Computed values

V4ZrS10 (P-3m1), -3% biaxial strain in the (0001) plane, other dimensions held
functional: r2SCAN+rVV10
average nearest-neighbor distance ⟨dNN⟩: 2.382 Å
shortest S nearest-neighbour distance: 2.354 Å
first-shell S bond distance (max.): 2.490 Å

Ru-Ni-Al compound RuNi2Al3 (P-3m1), +1.5% biaxial strain in the (11-20) plane, other dimensions held
functional: r2SCAN
average nearest-neighbor distance ⟨dNN⟩: 2.515 Å
shortest Ni nearest-neighbour distance: 2.501 Å
first-shell Ni bond distance (max.): 2.569 Å

barium lanthanum ruthenium oxide (Ba2LaRuO6) (R-3), +3% uniaxial strain along [0001], other dimensions held
functional: HSE06
average nearest-neighbor distance ⟨dNN⟩: 2.171 Å
shortest Ru nearest-neighbour distance: 1.961 Å
first-shell Ru bond distance (max.): 1.961 Å

Cd2Mg4S5Se (P3m1), +4.5% shear strain between [11-20] and [0001]
functional: HSE06
average nearest-neighbor distance ⟨dNN⟩: 2.484 Å
shortest Se nearest-neighbour distance: 2.575 Å
first-shell Se bond distance (max.): 2.608 Å

AuCo2Sn2 (Pmma), on the lattice of CuCo2Sn2
functional: PBEsol
average nearest-neighbor distance ⟨dNN⟩: 2.517 Å
mean distance d_avg of the 12 nearest atoms from the Au site: 2.770 Å

H6SeSBr2 (R3m), +1% biaxial strain in the (0001) plane, other dimensions held
functional: HSE06+D3
average nearest-neighbor distance ⟨dNN⟩: 1.610 Å
shortest Br nearest-neighbour distance: 2.232 Å
first-shell Br bond distance (max.): 2.277 Å

titanium cobalt iridium silicide (TiCo2IrSi5) (P3m1), +1% biaxial strain in the (0001) plane, other dimensions held
functional: r2SCAN
average nearest-neighbor distance ⟨dNN⟩: 2.345 Å
shortest Ti nearest-neighbour distance: 2.405 Å
first-shell Ti bond distance (max.): 2.764 Å

In2Al3AsSb4 (Cm), on the lattice of Ga2Al3AsSb4
functional: r2SCAN
average nearest-neighbor distance ⟨dNN⟩: 2.560 Å
mean distance d_avg of the 4 nearest atoms from the In site: 2.716 Å